Computed values

At the AM05 level, YGa2AlAs4 (yttrium gallium aluminum arsenide) (space group Pm) (remark: doubtful: the gap is so narrow that the bands may be inverted) shows an electron band mass of 0.05 m_e.
According to GGA-PBE, Rb3Na2Br5 (space group I4/mmm) (at 4 GPa) has an electron band mass of 0.35 m_e.
According to GGA-PBEsol, Na2Tl2PBr (space group P4mm) (remark: doubtful: the gap is so narrow that the bands may be inverted) has an electron band mass of 0.32 m_e.
According to GLLB-SC, GaAgSeTe (space group Cc) (-1.2% biaxial strain parallel to (001)) has an electron band mass of 0.07 m_e.
According to GGA-PBEsol, AlScLuLaO6 (space group R3) has an electron band mass of 0.67 m_e.
According to PBE+D4, alpha-quartz SiO2 ((0001) in-plane biaxial strain of +1%, no out-of-plane cell relaxation) (remark: doubtful: the differences between the cells may be largely numerical noise or rounding) has an electron band mass of 0.50 m_e. In the lab, SiO2 (amorphous) shows an electron mass of 0.5 m_e (film, tunnelling effective mass, thermally grown thin oxide, Fowler-Nordheim tunnelling).
At the rev-vdW-DF2 level, Y2CH2 (space group I-4m2) shows an electron band mass of 1.57 m_e.
At the GGA-PBE level, Pb2F2ClBr (space group P4mm) (+1.5% axial strain in the [100] direction) shows an electron band mass of 0.45 m_e.
At the LDA level, TiO2 (titanium oxide) (space group P3221) (-0.75% biaxial strain parallel to (0001)) shows an electron band mass of 1.88 m_e. Experiment gives unstrained TiO2 (anatase, I41/amd) an electron mass of 1 m_e (approximate).
At the GGA-PBEsol level, ordered GaP0.4As0.2Sb0.4 (space group Cm) (-3% axial strain in the [001] direction) (remark: doubtful: the gap is so narrow that the bands may be inverted) shows an electron band mass of 0.16 m_e.
At the GGA-PBEsol level, AlTaO4 (space group Cmc21) (+4.5% shear strain between [001] and [010]) (remark: doubtful) shows an electron band mass of 2.15 m_e.
At the PBE+D3(BJ) level, ZrNI (space group R-3m) (-1.5% biaxial strain parallel to (0001)) shows an electron band mass of 0.86 m_e.
According to GFN1-xTB (tight binding), hexagonal BN has an electron band mass of 0.71 m_e.
According to GGA-PBEsol, Sc2Ga2YN5 (space group I-4m2) has an electron band mass of 0.81 m_e.
At the AM05 level, AlBN2 (space group P3m1) shows an electron band mass of 0.49 m_e.
According to r²SCAN, spinel In2CdS4 has an electron band mass of 0.13 m_e. In experiments on In2CdS4 (Fd-3m), the electron mass is 0.18 m_e.
According to GGA-PBE, InGaAlP3 (indium gallium aluminum phosphide) (space group P3m1) (-2% biaxial strain parallel to (0001)) has an electron band mass of 0.36 m_e.
At the GGA-PBE level, spinel In2CdO4 (space group Fd-3m) (+1.6% biaxial strain parallel to (001)) shows an electron band mass of 0.15 m_e.
According to GGA-PBE, ordered ZrCoSb0.75As0.25 (space group P-43m) has an electron band mass of 1.87 m_e.
At the revPBE level, Ga6P5As (space group P-4m2) (-1% uniaxial strain along [100]) (remark: doubtful) shows an electron band mass of 0.39 m_e.
At the r²SCAN level, defect chalcopyrite Al2ZnSe4 (-1% axial strain in the [001] direction) shows an electron band mass of 0.22 m_e.
According to rev-vdW-DF2, ordered GeS0.25Se0.75 (space group Pm) (-1.6% biaxial strain parallel to (001)) has an electron band mass of 0.24 m_e.
At the PBE+D3 level, MgZnSe2 (space group R3m) shows an electron band mass of 0.13 m_e.
At the GGA-PBEsol level, TiSiO4 (space group I41md) (constrained to the GeSiO4 lattice) shows an electron band mass of 1.70 m_e.
At the r²SCAN level, PbSi4C5 (space group R3m) (-3.6% biaxial strain parallel to (0001)) (remark: doubtful: the gap is so narrow that the bands may be inverted) shows an electron band mass of 0.40 m_e.
According to GGA-PBEsol, PbAsO3 (space group Fm-3m) has an electron band mass of 0.24 m_e.
At the rSCAN level, BaPbHfZrO6 (space group Pmmm) (+1% uniaxial strain along [010]) (remark: doubtful) shows an electron band mass of 0.70 m_e.
According to BLYP, CdV2O6 (cadmium vanadium oxide) (space group C2/m) has an electron band mass of 3.52 m_e.
According to PBE+D3(BJ), beta-GaSe (+2.25% [1-100]/[0001] shear strain) has an electron band mass of 0.11 m_e. In experiments on unstrained GaSe (hexagonal, P63/mmc), the electron mass is 1.6 m_e (along c).
According to PBE+D3(BJ), ordered Ga0.5Al0.5P0.875As0.125 (space group P3m1) has an electron band mass of 0.32 m_e.
According to GGA-PBEsol, Cs2SrV4O12 (cesium strontium vanadium oxide) (space group P4/mmm) has an electron band mass of 2.20 m_e.
According to GGA-PBE, InNO3 (space group R3m) (remark: doubtful) has an electron band mass of 1.70 m_e.